DFT results

At the r2SCAN+U level, LiNi$_{3}$O$_{4}$ (No. 139) shows a computed bandgap of 0.00 eV.
At the HSE level, KN$_{2}$Nb (No. 33) shows a computed bandgap of 2.94 eV.
At the DD-r2SCANH with spin-orbit coupling level, BaHNSr (No. 160) shows a computed bandgap of 2.87 eV.
According to r²SCAN, Pt$_{2}$TlY$_{2}$ (No. 127) has a computed bandgap of 0.00 eV.
At the HSE level, Be$_{2}$F$_{8}$K$_{3}$Na (No. 164) shows a computed bandgap of 9.42 eV.
At the HSE level, AgBr$_{4}$KNa$_{2}$ (No. 123) shows a computed bandgap of 2.74 eV.
According to r²SCAN, Nb$_{2}$O$_{8}$W (No. 8) (spin polarization neglected) has a computed bandgap of 0.71 eV.
According to HSE, Cl$_{3}$InSn (No. 148) has a computed bandgap of 3.33 eV.
At the HSE level, monazite-type AsLaO$_{4}$ (No. 14) shows a computed bandgap of 6.35 eV.
According to HSE, BaHgO2 (P6322) has a computed bandgap of 3.80 eV.
At the HSE level, FeRbSe$_{2}$ (No. 15) shows a computed bandgap of 2.09 eV.
At the r2SCAN+rVV10 level, K$_{2}$Se$_{4}$TiZn (No. 5) shows a computed bandgap of 2.15 eV.
At the r²SCAN level, S$_{4}$SnSr$_{3}$ (No. 160) shows a computed bandgap of 1.36 eV.
At the HSE level, BHg$_{3}$O$_{3}$ (No. 148) shows a computed bandgap of 2.11 eV.
According to HSE, skutterudite Sn3Ir2Te3 (R-3) has a computed bandgap of 1.14 eV.
According to HSE, BaPb$_{4}$Se$_{5}$ (No. 87) has a computed bandgap of 1.62 eV.
According to HSE, AsSe$_{3}$Zn (No. 148) has a computed bandgap of 1.76 eV.
At the r²SCAN level, MgWB4 (P6/mmm) shows a computed bandgap of 0.00 eV.
At the HSE level, Li$_{2}$NaSb (No. 160) shows a computed bandgap of 1.19 eV.
According to HSE, Cl$_{5}$GaNbO (No. 2) has a computed bandgap of 2.58 eV.
At the HSE level, Tl2PtCl6 (Fm-3m) shows a computed bandgap of 2.57 eV.
At the HSE06+D3 level, Ca$_{2}$Li$_{2}$Se$_{3}$ (No. 166) shows a computed bandgap of 3.44 eV.
At the HSE level, CuInTe$_{2}$ (No. 122) shows a computed bandgap of 0.88 eV. Experiment gives it a band gap of 0.95 eV (chalcopyrite, 298 K).
At the r2SCAN+rVV10 level, Br$_{2}$CuRb (No. 84) shows a computed bandgap of 2.25 eV.